Computed values

Q: What does rev-vdW-DF2//r2SCAN+rVV10 give for the etch step (*Si)SiH2Cl → *SiCl + SiH2(g) (SiH2 leaving) on Si(111), with one H on each top Si atom (1.15 nm² cell) (remark: r2SCAN+rVV10 missed its lab check on barriers; a lower path may exist; the products lie above the transition state; the saddle covers only part of the step; the saddle may be that of another motion)?
A: The activation energy is 2.16 eV and the effective activation energy Ea,eff (largest rise from any state to any subsequent state, desorption included) is 2.71 eV.

Q: What does ωB97M-V//r2SCAN+rVV10 with a CCSD(T) cluster correction give for the etch step (*O)3Si(OH) + HF(g) + H2O(g) → (*O)3SiF + H2O(g) + H2O(g) (HF replacing OH, with H2O as the proton's relay) on amorphous SiO2 with an OH coverage of 4.1 nm⁻² (1.45 nm² cell, Si site starting with 1.60, 1.63, 1.64 and 1.64 Å bonds to O) (remark: r2SCAN+rVV10 missed its lab check on barriers; one patch of a glass that a learned potential made; one site of one small amorphous model; the surface is metastable, as it has a lower form)?
A: The activation barrier relative to the adsorbed state is 0.85 eV, the transition-state energy relative to the separated reactants is -0.32 eV, the reverse activation barrier relative to the adsorbed products is 0.89 eV and the Ea,overall (largest rise from any state to a later one, incl. desorption) is 0.89 eV.

Task: estimate the rev-vdW-DF2//r2SCAN+rVV10 result for the reaction Cl* + H* → HCl(g) (recombinative desorption) at two neighbouring rebonded atoms at a step's foot (Ge-Cl and Ge-H) on otherwise chlorine-covered silicon (001)-(2×1) surface with SB steps in the rebonded configuration (4.73 nm² surface cell) (remark: r2SCAN+rVV10 missed its lab check on barriers; a state with two lone dangling bonds may have a lower, spin-polarized form; the saddle may be that of another motion).
Answer: activation energy 1.59 eV, Ea,rev (from adsorbed products) 0.07 eV and Ea,overall incl. desorption (largest energy increase from any state to a later one) 2.14 eV